Computed values

* scheelite-type KReO4: r2SCAN meta-GGA calculated E_gap 4.59 eV